DFT results

Task: estimate the r2SCAN with HSE06 band edges result for Co on Ca's site in BaCa2Si3O9 (P-1) (site 2i at 0.27 0.22 0.49).
Answer: N_unpaired (q = +2) 3, N_unpaired (q = +1) 4, N_unpaired (q = 0) 3 and N_unpaired (q = -1) 2

Task: estimate the r2SCAN+rVV10 with HSE06 band edges result for Fe at the Hf position in rhombohedral Hf1 S2 (R-3m).
Answer: N_unpaired (q = +1) 3, N_unpaired (q = 0) 2, N_unpaired (q = -1) 5 and N_unpaired (q = -2) 4

Task: estimate the r2SCAN+rVV10 with HSE06 band edges result for O at the Bi position in trigonal Ba1 Bi4 Mg5 (P-3m1) (crystallographic site 2d, x/a = 1/3, y/b = 2/3, z/c = 0.4).
Answer: N_unpaired (q = +1) 0.00, N_unpaired (q = 0) 1 and N_unpaired (q = -1) 0.00

Q: What does r2SCAN+rVV10 with HSE06 band edges give for interstitial Cd in orthorhombic Cd1 Se2 Zn1 (Pmn2_1) (remark: further charges may be stable)?
A: The N_unpaired (q = +2) is 0.00, the N_unpaired (q = +1) is 1 and the N_unpaired (q = 0) is 0.00.

Task: estimate the r2SCAN with HSE06 band edges result for As at the Si position in tetragonal Cd2 P4 Si1 Sn1 (I-4).
Answer: N_unpaired (q = +1) 0.00, N_unpaired (q = 0) 1 and N_unpaired (q = -1) 0.00

Q: What does r2SCAN with HSE06 band edges give for C at the N position in monoclinic Al2 Ga1 N3 (Cm) (2a site at (0.85, 0, 0.82))?
A: The N_unpaired (q = +2) is 3, the N_unpaired (q = +1) is 2, the N_unpaired (q = 0) is 1 and the N_unpaired (q = -1) is 0.00.

Task: estimate the r2SCAN with HSE06 band edges result for Cu on the In site in tetragonal Cu1 In1 S4 Si1 (I-4) (remark: further charges may be stable).
Answer: N_unpaired (q = 0) 2, N_unpaired (q = -1) 1 and N_unpaired (q = -2) 0.00

Task: estimate the r2SCAN with HSE06 band edges result for C at the P position in triclinic Ba1 P10 Si7 (P1) (1a site at (0.35, 0.43, 0.25)).
Answer: N_unpaired (q = 0) 1 and N_unpaired (q = -1) 0.00

Task: estimate the r2SCAN with HSE06 band edges result for a H interstitial in orthorhombic Mg1 Nb2 O6 (Pbcn).
Answer: N_unpaired (q = +1) 0.00, N_unpaired (q = 0) 1 and N_unpaired (q = -1) 0.00

Task: estimate the r2SCAN with HSE06 band edges result for Sn on Bi's site in BiGaIr2S6 (P21/m).
Answer: N_unpaired (q = 0) 1 and N_unpaired (q = -1) 0.00

Task: estimate the r2SCAN with HSE06 band edges result for Sc at the Hf position in monoclinic F13 Hf2 Na5 (C2/m) (remark: further charges may be stable).
Answer: N_unpaired (q = 0) 1 and N_unpaired (q = -1) 0.00

Q: What does r2SCAN with HSE06 band edges give for interstitial Zn in MgZn3Se4 (I-42m) (remark: further charges may be stable)?
A: The N_unpaired (q = +2) is 0.00, the N_unpaired (q = +1) is 1 and the N_unpaired (q = 0) is 0.00.

Q: What does r2SCAN with HSE06 band edges give for Sn at the In position in rhombohedral In1 O6 Rh1 Sr3 (R-3c)?
A: The N_unpaired (q = +1) is 0.00, the N_unpaired (q = 0) is 1 and the N_unpaired (q = -1) is 0.00.

Task: estimate the r2SCAN with HSE06 band edges result for F at the O position in orthorhombic O4 Sr2 Zr1 (Pbam) (Wyckoff site 4g, x = 0.21, y = 0.05, z = 0) (remark: further charges may be stable).
Answer: N_unpaired (q = +1) 0.00 and N_unpaired (q = 0) 1

Task: estimate the r2SCAN+rVV10 with HSE06 band edges result for Cl at the S position in 3R-WS2 (3a site at (0, 0, 0.42)).
Answer: N_unpaired (q = +1) 0.00, N_unpaired (q = 0) 1 and N_unpaired (q = -1) 0.00

Task: estimate the r2SCAN with HSE06 band edges result for vanadium at the Sb position in monoclinic Ag1 Ge1 O5 Sb1 (C2/c).
Answer: N_unpaired (q = 0) 0.00 and N_unpaired (q = -1) 1

Task: estimate the r2SCAN with HSE06 band edges result for F at the S position in orthorhombic Cd1 S2 Zn1 (Pna2_1) (4a site at (0.07, 0.61, 0.64)).
Answer: N_unpaired (q = +1) 0.00, N_unpaired (q = 0) 1 and N_unpaired (q = -1) 0.00

Q: What does r2SCAN with HSE06 band edges give for a missing O atom in rhombohedral Al1 B6 O18 Sc1 Sr6 (R-3) (frac. coords [0.01, 0.26, 0.19], Wyckoff symbol 18f)?
A: The N_unpaired (q = +2) is 0.00, the N_unpaired (q = 0) is 0.00, the N_unpaired (q = -1) is 1 and the N_unpaired (q = -2) is 0.00.

Q: What does r2SCAN with HSE06 band edges give for Br at the S position in monoclinic Cu1 Pt2 S4 (P2/m) (lattice site 2m, reduced coordinates (0.25, 0, 0.76))?
A: The N_unpaired (q = +1) is 0.00 and the N_unpaired (q = 0) is 1.

Task: estimate the r2SCAN+rVV10 with HSE06 band edges result for Se on the In site in monoclinic In2 Se1 Te2 (Cc) (4a site at (0.05, 0.26, 0.51)).
Answer: N_unpaired (q = +2) 1, N_unpaired (q = +1) 0.00, N_unpaired (q = 0) 1 and N_unpaired (q = -1) 0.00

Task: estimate the r2SCAN with HSE06 band edges result for Ce at the Li position in triclinic Cs3 Li1 O16 Ti7 (P1) (remark: further charges may be stable).
Answer: N_unpaired (q = +3) 0.00, N_unpaired (q = +2) 1 and N_unpaired (q = +1) 2

Q: What does r2SCAN with HSE06 band edges give for N at the O position in orthorhombic LaScO3 (Wyckoff 8d, x = 0.2, y = 0.55, z = 0.7)?
A: The N_unpaired (q = +3) is 0.00, the N_unpaired (q = +2) is 1, the N_unpaired (q = +1) is 0.00, the N_unpaired (q = 0) is 1 and the N_unpaired (q = -1) is 0.00.

Q: What does r2SCAN+rVV10 with HSE06 band edges give for F at the Se position in hexagonal Mo1 Se16 W7 (P-6m2) (6n site at (0.5, 0.5, 0.37))?
A: The N_unpaired (q = +1) is 0.00, the N_unpaired (q = 0) is 1 and the N_unpaired (q = -1) is 0.00.

Task: estimate the r2SCAN+rVV10 with HSE06 band edges result for I vacancy in PbIBr (Pnma) (remark: further charges may be stable).
Answer: N_unpaired (q = +1) 0.00, N_unpaired (q = 0) 1 and N_unpaired (q = -1) 0.00